Calculated properties

tetragonal Ca3Pd4Al4 (space group I-42m), neutral Pd vacancy, 33-atom supercell, referenced to the pure elements
functional: PET-OMAD-S (machine-learned potential)
defect formation energy: 1.54 eV

triclinic Hg3As2Cl2 (space group P-1), neutral Cl vacancy, 35-atom supercell, referenced to the pure elements
functional: r2SCAN+D3(BJ)
defect formation energy: 2.78 eV

monoclinic Cd8S3Se3Te2 (space group Pm), neutral Se-on-S antisite (site 1 of 2), 32-atom supercell, referenced to the pure elements
functional: vdW-DF2
remark: doubtful: it includes the strain energy of another functional's geometry
defect formation energy: 0.53 eV

monoclinic Sn2Ge3 (space group Cm), neutral Sn vacancy (site 4 of 4), in the tin-rich limit, using a cell of 30 atoms
functional: LDA
remark: doubtful: it includes the strain energy of another functional's geometry
defect formation energy: 3.07 eV

rhombohedral YZr2Cu9 (space group R-3m), neutral Cu vacancy (site 1 of 3), 36-atom supercell, referenced to the pure elements
functional: PET-OMAD-S (machine-learned potential)
defect formation energy: 1.59 eV

Hf2Ta2Se7Te (space group Pm), neutral Ta interstitial, 24-atom cell, from the pure elements
functional: r2SCAN-L
remark: doubtful: it includes the strain energy of another functional's geometry
defect formation energy: 0.43 eV

tetragonal Mn2FeGa (space group P4/mmm), neutral Mn-on-Fe antisite, 32-atom supercell, referenced to the pure elements
functional: PBEsol
defect formation energy: 0.31 eV

tetragonal Pt2CuGa (space group I4/mmm), neutral Pt vacancy, 32-atom supercell, referenced to the pure elements
functional: rMS-RPBEl
remark: doubtful: it includes the strain energy of another functional's geometry
defect formation energy: 1.56 eV

tetragonal Zr2IrPt3Si4 (space group P-4m2), neutral interstitial Si, 40-atom supercell, referenced to the pure elements
functional: PBEsol
defect formation energy: 3.21 eV

TiS2I2 (space group C2/m), neutral Ti-on-I antisite, 30-atom cell, from the pure elements
functional: r2SCAN+D3(BJ)
remark: doubtful
defect formation energy: 1.35 eV

rhombohedral Li4ZnN2 (space group R-3m), neutral Li-on-Zn antisite, 28-atom supercell, referenced to the pure elements
functional: r2SCAN
defect formation energy: 1.46 eV

orthorhombic RuIrO4 (space group Cmmm), neutral Ir vacancy, 24-atom supercell, referenced to the pure elements
functional: HSE06
remark: doubtful: it includes the strain energy of another functional's geometry
defect formation energy: 4.49 eV

GaAl3N3Sb, neutral Sb vacancy in a sheet, 32-atom supercell, referenced to the pure elements
functional: r2SCAN+D4
remark: doubtful: it includes the strain energy of another functional's geometry
defect formation energy: 0.17 eV

rhombohedral CsGdS2 (space group R-3m), neutral Cs vacancy, 28-atom supercell, referenced to the pure elements
functional: PBEsol
defect formation energy: 2.99 eV

LaFe4Cu3O12 (space group Im-3), neutral Fe vacancy, 40-atom cell, from the pure elements
functional: r2SCAN
remark: doubtful: the cells may differ in a second way, such as a distortion that only some of them made, so their differences needn't come from the stated change
defect formation energy: 4.93 eV

cubic V6MnIn (space group Pm-3), neutral In-on-Mn antisite, 32-atom supercell, referenced to the pure elements
functional: r2SCAN+rVV10
defect formation energy: 0.01 eV